Simulation summary

When TaNiO4 (P2/c) is calculated with r²SCAN+U, the K/μ is 2.31, the speed of longitudinal sound waves is 6.05 km/s, the speed of sound (transverse waves) is 3.17 km/s, the Debye velocity is 3.55 km/s, the T_D is 484 K and the theoretical minimum κ_L is 1.5 W m⁻¹ K⁻¹.